{"compound": "(100) twist grain boundary (Σ = 5) in copper with a monovacancy on the large-volume site", "method": "r2SCAN (our DFT code, on a learned potential's structure, coarse mesh)", "segregation energy per defect [eV]": -0.739, "boundary energy [J/m²]": 1.109}
{"compound": "2-fold supercell of a Σ5(310) boundary in molybdenum with C occupying interstice 1 and S replacing both the loosely packed host atom and the tightly packed one", "method": "LDA (CP2K, on a learned potential's structure, mesh ang: 28, transmission mesh ang: 130)", "specific resistance [fΩ m²]": 1.331}
{"compound": "O adsorbed on monolayer Tc on Ir(111) under +4.5% strain", "method": "r2SCAN (our DFT code, free layers: 2, k points: 12, layers: 4)", "O adsorption energy at 1/4 ML [eV]": -4.20, "O adsorption energy from 1/4 to 1/2 ML [eV]": -3.84}
{"compound": "O-Si⁴⁺-O pathway for silicon migration around site 25 in glassy SiO2 strained by +1.5% (model E, θ(Si-O-Si) = 120° and 124°)", "method": "r2SCAN (CP2K, relaxed, cutoff ry: 1200, force limit: 0.02)", "energy change in the hop [eV]": 0.520}
{"compound": "S for Si in plane 1 (site 3, with 6 Ti and 2 Si as neighbours) at a contact of amorphous Ti0.50Si0.50 on Si, sample 11", "method": "r2SCAN (VASP, unrelaxed, k points: 4)", "segregation energy from the bulk [eV]": -1.81, "shift of the electron barrier [eV]": -0.027}
{"compound": "a Σ3 twist (110) grain boundary in Mo with C in hole 1", "method": "LDA (CP2K, on a learned potential's structure, grid ry: 600, mesh ang: 28, transmission mesh ang: 130)", "specific resistance [fΩ m²]": 1.388}
{"compound": "O* on strained Ir(111) (ε = +0.5%)", "method": "the mean of r2SCAN and BEEF-vdW", "O adsorption energy at 1/4 ML [eV]": -1.62, "O adsorption energy from 1/4 to 1/2 ML [eV]": -1.34, "O adsorption energy from 1/2 to 1 ML [eV]": -0.42, "energy of swapping the top two layers under oxygen [eV/atom]": 0.00}
{"compound": "O adsorbed on monolayer Ru on Rh(111) under +0.7% strain", "method": "the mean of r2SCAN and BEEF-vdW", "O adsorption energy at 1/4 ML [eV]": -2.91, "O adsorption energy from 1/4 to 1/2 ML [eV]": -2.39, "O adsorption energy from 1/2 to 1 ML [eV]": -1.80, "change in work function at 1/4 ML [eV]": 0.20, "upright O vibration at 1/4 ML [cm⁻¹]": 486, "energy of swapping the top two layers under oxygen [eV/atom]": 0.11}
{"compound": "sample 2 of the Sb-doped amorphous Ti0.50(Si,Ge)0.50 contact on Si0.5Ge0.5 (dopant replacing Si at film site 3, next to 7 Ti and 2 Si)", "method": "r2SCAN meta-GGA", "volume added by the dopant [Å³]": 8.14, "energy left once the dopant is taken out [eV]": 0.00094, "volume change left once the dopant is taken out, in size [Å³]": 0.39}
{"compound": "S hopping along Ge(for Si⁰)-Si²⁺-O at a Si(001)/SiO2 interface, model B (entry 21: Si-Si 2.35 Å, Si-O-Si 142°) at -1.5% strain", "method": "HSE06 hybrid DFT", "energy change in the hop [eV]": 2.59}
{"compound": "Σ = 9 (114) CSL boundary in copper with the atom at the expanded site replaced by sulfur", "method": "r2SCAN meta-GGA", "segregation energy per defect [eV]": -0.27, "boundary energy [J/m²]": 0.57, "excess volume [Å]": 0.887}
{"compound": "Be diffusing in amorphous SiO2 by the O-Si⁴⁺-O pathway (model B, site 80, Si-O-Si bond angles of 134° and 145°)", "method": "HSE06 hybrid DFT", "formation energy relative to the atom in crystalline Si [eV]": 0.35}
{"compound": "As in a void on the film side of the a-Ti0.62Si0.38/Si interface (sample 2, site 1, coordinated by 3 Ti and 3 Si)", "method": "r2SCAN meta-GGA", "volume added by the dopant [Å³]": 10.2, "energy left once the dopant is taken out [eV]": -7e-05, "volume change left once the dopant is taken out, in size [Å³]": 0.13}
{"compound": "Mo Σ3(112) GB + V_Mo (loose site, 2× cell)", "method": "LDA (CP2K, on a learned potential's structure, grid ry: 600, mesh ang: 29, transmission mesh ang: 130)", "specific resistance [fΩ m²]": 0.889}
{"compound": "Ga_Si point defect in layer 1 of Si0.5Ge0.5/a-Ti0.62(Si,Ge)0.38 interface sample 3 (site 1, coordination environment: 3 Ti, 2 Ge, 1 Si)", "method": "r2SCAN (VASP, relaxed)", "segregation energy from the bulk [eV]": -0.63, "shift of the electron barrier [eV]": -0.02, "volume added by the dopant [Å³]": 2.83}
{"compound": "O* on strained Ag(111) (ε = -2%)", "method": "HSE06 (VASP, free layers: 2, layers: 4)", "O adsorption energy at 1/4 ML [eV]": 0.03, "change in work function at 1/4 ML [eV]": 1.4}
{"compound": "oxygen on a monolayer of Mo on Au(111)", "method": "BEEF-vdW (VASP, free layers: 3, k points: 16, layers: 6)", "O adsorption energy at 1/4 ML [eV]": -4.65, "O adsorption energy from 1/4 to 1/2 ML [eV]": -4.46}
{"compound": "B in a void on the film side of the a-Ti0.50Si0.50/Si interface (sample 4, site 2, coordinated by 1 Ti and 2 Si)", "method": "r2SCAN meta-GGA", "volume added by the dopant [Å³]": 15.2, "energy left once the dopant is taken out [eV]": 0.00055, "volume change left once the dopant is taken out, in size [Å³]": 0.22}
{"compound": "a (11-23) grain boundary in Ru with O in hole 1", "method": "r2SCAN meta-GGA", "excess volume [Å]": 0.446, "specific resistance [fΩ m²]": 0.663}
{"compound": "Ru grain boundary on (10-14) with its loosely packed Ru atom replaced by S", "method": "r2SCAN meta-GGA", "segregation energy per defect [eV]": -1.51, "boundary energy [J/m²]": 0.96, "excess volume [Å]": 0.854}
{"compound": "S hopping along Si¹⁺-O-Si²⁺ at a Si(001)/SiO2 interface, model A (across 13: Si-O-Si 141°)", "method": "HSE06 (CP2K, on relaxed structures, auxiliary basis: admm-tz2p)", "energy change in the hop [eV]": 0.370}
{"compound": "AlH insertion into H3Si-SH", "method": "CCSD(T) (Psi4, basis: cc-pV(T+d)Z)", "binding energy of the complex [kJ/mol]": 21.05}
{"compound": "O–Si⁴⁺–O hop of C around site 79 (∠Si–O–Si = 137° and 138°) in model A of a-SiO2", "method": "HSE06 hybrid DFT", "energy change in the hop [eV]": 0.02, "migration barrier [eV]": 2.84}
{"compound": "CF(OH) insertion into H3C-SiH3", "method": "MP2 (PySCF, basis: jun-cc-pV(Q+d)Z)", "singlet-triplet gap of the attacker [kJ/mol]": 234.45}
{"compound": "oxygen on a monolayer of Mo on Rh on Ir(111) at +0.8% strain", "method": "the mean of r2SCAN and BEEF-vdW", "O adsorption energy at 1/4 ML [eV]": -4.30, "O adsorption energy from 1/4 to 1/2 ML [eV]": -4.25, "O adsorption energy from 1/2 to 1 ML [eV]": -3.76, "change in work function at 1/4 ML [eV]": -0.14, "upright O vibration at 1/4 ML [cm⁻¹]": 514, "energy of swapping the top two layers under oxygen [eV/atom]": 0.40}
{"compound": "chemisorbed O on 1 ML of Tc on Os-covered Ir(111)", "method": "the mean of r2SCAN and BEEF-vdW", "O adsorption energy at 1/4 ML [eV]": -3.78, "O adsorption energy from 1/4 to 1/2 ML [eV]": -3.48, "O adsorption energy from 1/2 to 1 ML [eV]": -3.05, "change in work function at 1/4 ML [eV]": 0.16, "upright O vibration at 1/4 ML [cm⁻¹]": 515, "energy of swapping the top two layers under oxygen [eV/atom]": 0.30}
{"compound": "chemisorbed oxygen on Pt(111) dosed at 400 K with 1 L of O2", "method": "the mean of r2SCAN and BEEF-vdW", "remark": "a saddle wasn't confirmed", "adsorption energy of the last O atoms [eV]": -1.08, "mean O adsorption energy [eV]": -1.08}
{"compound": "As_Si at the a-Mo0.33Si0.67/Si contact (plane 2, site 4, 4 Si neighbours, sample 2)", "method": "r2SCAN meta-GGA", "volume added by the dopant [Å³]": 5.36, "energy left once the dopant is taken out [eV]": -0.019, "volume change left once the dopant is taken out, in size [Å³]": 2.3}
{"compound": "chemisorbed oxygen on Os(0001) dosed at 200 K with 30 L of O2", "method": "kinetic Monte Carlo on the mean of r2SCAN and BEEF-vdW", "oxygen coverage [ML]": 0.68}
{"compound": "O2 on O-covered Ta(110) (θO = 3/4 ML)", "method": "HSE06 (VASP)", "O2 dissociation barrier [eV]": 0.10, "O2 dissociative adsorption energy [eV]": -7.61, "work function before O2 arrives [eV]": 5.35}
{"compound": "Ge hopping along Si²⁺-O-Si³⁺ at a Si(110)/SiO2 interface, model D (across 12: Si-O-Si 134°)", "method": "HSE06 hybrid DFT", "formation energy relative to the atom in crystalline Si [eV]": 3.71, "energy change in the hop [eV]": 0.240, "migration barrier [eV]": 0.76}
{"compound": "2-fold supercell of the Σ11(113) copper grain boundary with sulfur in interstice 2 and oxygen replacing the host atom at the tight site", "method": "HSE06 (our DFT code, on a learned potential's structure, coarse mesh)", "segregation energy per defect [eV]": -0.35, "boundary energy [J/m²]": -0.23}